DFT results

Crystal & Case & Theory & Remark & Result \\
\hline
bare amorphous HfO₂ surface & MoOCl4 adsorbed, 1.19 nm² surface unit cell & transition-state theory on optB88-vdW//r2SCAN+rVV10 & not checked against measurements; one patch of a glass that a learned potential made; the adsorbed molecule has a nearly broken bond & Arrhenius activation energy E_a,des for desorption of the intact molecule, T = 250 °C 2.49 eV; log10 of the rate coefficient for molecular desorption in s⁻¹ at 150 °C -12.0; log10 of the rate coefficient for molecular desorption in s⁻¹ at 250 °C -6.3; log10 of the rate coefficient for molecular desorption in s⁻¹ at 350 °C -2.5; log10 of the rate coefficient for molecular desorption in s⁻¹ at 450 °C 0.3 \\
gaseous Mo(dmae)⁺ & quintet, cation of: (2-dimethylaminoethoxo)molybdenum & ωB97X-D3(BJ) & - & Mo–O separation 1.892 Å; Mo–N separation 2.158 Å; N–Mo–O angle 83 ° \\
clean Ta(110) & surface Ta atom (bonded to 10 Ta, and to O of the adsorbate; level with the adsorbate-free surface's top heavy atom; one of 3 alike) beside the adsorbed product of the step Ru(dmbd)(CO)3 → Ru(dmbd)(CO)2* + CO* (dmbd = 2,3-dimethylbutadiene), coverage 0.81 × 10¹⁴ cm⁻² & r2SCAN+rVV10 & the product may have lower forms & Ta-Ta bond length (min) 2.73 Å; maximum bond distance r_max(Ta–Ta) 3.37 Å; tantalum–oxygen bond distance to the adsorbate 2.20 Å \\
a-InGaZnO₄ at a low density of 5.53 g/cm³ & In atom (bonded to 6 O; 3.89 Å from the defect) at an O vacancy (charge +2; the missing O was bonded to 2 In and 1 Zn; nearest metals In at 2.2 Å, In at 2.4 Å, Zn at 2.6 Å, Zn at 3.7 Å and Zn at 3.7 Å) & HSE06 on r2SCAN geometries & such values missed their lab check, which had only other elements; a learned potential made the glass & C_Q(¹¹⁵In) -105 MHz \\